Calculated properties

Calculations on an O atom (bonded to 1 In, 1 Ga and 1 Zn at 1.82 to 2.10 Å) in amorphous InGaZnO4 quenched at 270 K/ps (quenched sample no. 5, free of defects) with r2SCAN meta-GGA (remark: such values missed their lab check; a learned potential made the glass) yield a ¹⁷O NMR quadrupolar coupling parameter C_Q of 5.36 MHz and an EFG tensor asymmetry of 0.07.